Calculated properties

When Fe$_{8}$Pt$_{7}$Sb (Fmmm) (closely spaced dopants) is calculated with DFT (PBEsol), the density of states within about 0.4 eV of the Fermi level is 0.779 states/eV per atom, the spin polarisation near the Fermi level is -44.55 %, the net spin moment of the cell is 49.33 μB, the largest spin moment on one atom is 2.886 μB and the interaction energy of the pair (negative for attraction) is 0.458 eV. We ran DFT (PBEsol) on neutral antisite Ga on the Mn sublattice (Ga$_\text{Mn}$) in Cr$_{3}$MnGa$_{2}$ (P4mm) (supercell size: 24 atoms) (remark: doubtful) and found that its density of states within about 0.4 eV of the Fermi level is 0.781 states/eV per atom, its spin polarisation near the Fermi level is -5.44 %, its net spin moment of the cell is 3.268 μB and its largest spin moment on one atom is 1.108 μB. We ran HSE06+D3(BJ) on neutral antisite S on the Pt sublattice (S$_\text{Pt}$) (site 3 of 5) in Pt$_{5}$S$_{5}$Se$_{3}$Te$_{2}$ (P3m1) (supercell size: 45 atoms) and found that its density of states within about 0.4 eV of the Fermi level is 0.197 states/eV per atom. We ran r2SCAN+SOC on C40 tantalum disilicide (P6$_{4}$22) and found that its density of states within about 0.4 eV of the Fermi level is 0.286 states/eV per atom. When Sc$_{2}$SiTe (R$\bar{3}$m) is calculated with vdW-DF3-opt1, the density of states within about 0.4 eV of the Fermi level is 0.259 states/eV per atom. When a neutral Cu interstitial in LaCu2Zn2 (I4/mmm) (25-atom cell) is calculated with HSE12, the density of states within about 0.4 eV of the Fermi level is 0.455 states/eV per atom. When B substituting for C (B$_\text{C}$) (site 1 of 2) in Hf$_{4}$C$_{3}$O (Cmmm) (sublattice concentration 1/12) is calculated with DFT (r2SCAN), the density of states within about 0.4 eV of the Fermi level is 0.215 states/eV per atom. We ran HSE03 on Zn substituting for Al (Zn$_\text{Al}$) in Zr$_{3}$In$_{2}$Al (P4/mmm) (sublattice concentration 1/4) and found that its density of states within about 0.4 eV of the Fermi level is 0.564 states/eV per atom. When Cu substituting for Pd (Cu$_\text{Pd}$) (site 1 of 3) in Ca$_{6}$Pd$_{5}$ (C2/m) (sublattice concentration 1/15) is calculated with SOGGA, the density of states within about 0.4 eV of the Fermi level is 0.401 states/eV per atom. When Zr2VAuN (P4/mmm) is calculated with DFT (LDA), the density of states within about 0.4 eV of the Fermi level is 0.783 states/eV per atom. When Hf substituting for La (Hf$_\text{La}$) in LaAg$_{2}$Al$_{3}$ (P6/mmm) (sublattice concentration 1/9) is calculated with DFT (PBEsol), the density of states within about 0.4 eV of the Fermi level is 0.319 states/eV per atom. When ordered In$_{3}$Se$_{3.5}$S$_{0.5}$ (R3m) (dopants far apart) is calculated with r2SCAN+D3(BJ), the density of states within about 0.4 eV of the Fermi level is 0.169 states/eV per atom and the interaction energy of the pair (negative for attraction) is 0.056 eV. When PtAuAgZn (P4mm) is calculated with hybrid DFT (HSE06), the density of states within about 0.4 eV of the Fermi level is 0.236 states/eV per atom. When Ti$_{2}$Co$_{3}$Al$_{3}$ (P4mm) is calculated with DFT (LDA), the density of states within about 0.4 eV of the Fermi level is 0.655 states/eV per atom. When a neutral Mn interstitial in Mn4FeGe3 (P-31m) (32-atom cell) is calculated with DFT (LDA), the density of states within about 0.4 eV of the Fermi level is 0.704 states/eV per atom, the spin polarisation near the Fermi level is -13.55 %, the net spin moment of the cell is 54.02 μB and the largest spin moment on one atom is 3.337 μB. We ran MVS on ordered Zr$_{0.25}$Ti$_{0.75}$Au (P4mm) and found that its density of states within about 0.4 eV of the Fermi level is 0.514 states/eV per atom. When Pt substituting for Ru (Pt$_\text{Ru}$) in MgRu$_{2}$B$_{2}$ (P4/mbm) (sublattice concentration 1/12) is calculated with OFR2, the density of states within about 0.4 eV of the Fermi level is 0.358 states/eV per atom. We ran r2SCAN+SOC on neutral antisite Cu on the Pt sublattice (Cu$_\text{Pt}$) in Pt$_{2}$Cu$_{5}$Ge (Pbam) (supercell size: 32 atoms) and found that its density of states within about 0.4 eV of the Fermi level is 0.325 states/eV per atom. We ran DFT (LDA) on Ta$_{2}$NbSi$_{3}$C$_{6}$ (P3m1) and found that its density of states within about 0.4 eV of the Fermi level is 0.230 states/eV per atom. We ran rev-vdW-DF2 on a neutral Ca self-interstitial (Ca$_\text{i}$) in Ca$_{2}$Pt$_{3}$InAl$_{4}$ (P$\bar{4}$m2) (supercell size: 30 atoms) and found that its density of states within about 0.4 eV of the Fermi level is 0.456 states/eV per atom. We ran SG4 on Nb substituting for Sc (Nb$_\text{Sc}$) in Sc$_{2}$PdCu$_{2}$ (P4/mbm) (sublattice concentration 1/12) and found that its density of states within about 0.4 eV of the Fermi level is 0.794 states/eV per atom. When Hf substituting for V (site 1 of 3) in V5Mo (P-3m1) (1 in 30) is calculated with HSEsol, the density of states within about 0.4 eV of the Fermi level is 0.892 states/eV per atom. We ran DFT (LDA) on a neutral Te vacancy defect (v$_\text{Te}$) (next to 2 Ga and 4 In) in In$_{4}$Ga$_{3}$Te$_{6}$Se (P$\bar{1}$) (supercell size: 28 atoms) and found that its density of states within about 0.4 eV of the Fermi level is 0.375 states/eV per atom. We ran GFN1-xTB (tight binding) on As substituting for Si (As$_\text{Si}$) (site 4 of 11) in Si$_{11}$C (P3m1) (9.09% As substitution) and found that its density of states within about 0.4 eV of the Fermi level is 0.386 states/eV per atom.